orthorhombic CsBeF₃(001) slab (space group P2₁2₁2₁, orthorhombic), 12.9-Å-thick slab | HSE06 | ionization energy 8.69 eV
orthorhombic Sc₂Pd₂Ga(100) slab (space group Immm, orthorhombic), 8.5-Å-thick slab | HISS | workfunction 4.10 eV
trigonal TlMnSbI₆ (space group P312, trigonal) | PBEsol (remark: without LO-TO splitting) | highest phonon wavenumber at q = 0 (without LO–TO splitting) 157 1/cm
tetragonal Zr₂WGe₂(100) slab (space group P4/mbm, tetragonal), 6.8-Å-thick slab | PBEsol | surface energy 2.46 J/m²
chalcopyrite copper indium telluride, Hf_In, sublattice concentration 1/8 | DD-PBE0 (remark: doubtful: the moment doesn't fit the electron count, so bands are partly filled on this k-mesh) | calculated maximum gap around the Fermi energy 0.571 eV | calculated energy gap between occupied and unoccupied states 0.000 eV | total spin magnetic moment of the cell 0.750 μB | largest on-site spin moment 0.291 μB [expt.: undoped CuInTe2 (chalcopyrite, I-42d): band gap = 0.95 eV (298 K)]
chalcopyrite copper gallium diselenide (space group I4̄2d, tetragonal), Mo_Cu, sublattice concentration 1/8 | PBEsol+DMFT | max. long-lived d moment (PM state) 0.936 μB | max. instantaneous d moment 1.796 μB
orthorhombic Nb₆TaMo (space group Cmcm, orthorhombic) | PBEsol | calculated energy band gap 0.00 eV
Pd₃AuSn, (001)-oriented slab, thickness: approx. 9 Å, indexing: ordered cell, substitution: Ag for outermost Sn | HISS | calculated energy band gap 0.00 eV